Simulation summary

r2SCAN+rVV10 with HSE06 band edges predicts that Fm-3m SrSe(100) on P21/c TaON(100) has a valence offset (film less substrate) of 1.55 eV and a conduction offset (film less substrate) of 1.41 eV.

r2SCAN+rVV10 gives the interface between Pb (001) and BeAl₂O₄ (101) a spacing of 1.82 Å.

r2SCAN+rVV10 gives a film of Ta₂GaC (0001) (P6₃/mmc) on Ga₂AsP (112) (P-4m2) [zincblende (110)] a shortest distance across of 2.49 Å and an interface dipole of 0.65 eV.

r2SCAN+rVV10 predicts that the interface between Pt₃Sn (111) and diamond-structured C (111) (remark: this method failed its lab check) has a work of separation of 1.44 J/m², a work of adhesion (at most twice the metal's surface energy) of 1.44 J/m² and a contact angle of 99 degrees.

a dielectric-dependent hybrid+SOC predicts that β-Ga2O3/β-AlIn0.5Ga0.5O3 on β-Ga2O3(−201) has an electron barrier from the first layer into the second of 0.294 eV, a calculated first layer's gap of 5.050 eV and a calculated second layer's gap of 5.128 eV.

r2SCAN+rVV10 predicts that a film of ThNi₂ (10-10) (P6/mmm) on Cu₂CdSnTe₄ (001) (I-42m) (remark: this method failed a lab check: work of separation) has a work of separation of 2.43 J/m².

HSE06+SOC gives the junction between AlAsSb (Sb fraction 0.5625) and GaAsSb (Sb fraction 0.625) on InP(001) an electron barrier from the first layer into the second of -0.318 eV, a hole barrier from the first layer into the second of -0.514 eV, a calculated first layer's gap of 1.480 eV and a calculated second layer's gap of 0.648 eV.

r2SCAN+rVV10 with HSE06 band edges predicts that ZrO₂ (001) (P4₂/nmc) on SiO₂ (001) (P4₁2₁2) has a valence offset (film less substrate) of 0.66 eV and a conduction offset (film less substrate) of -1.20 eV.